At the r2SCAN level, RuIr5 intermetallic (space group Cmmm, #65) shows an average Bader volume per Ru atom of 12.4 Å3 and an average Bader volume per Ir atom of 14.4 Å3.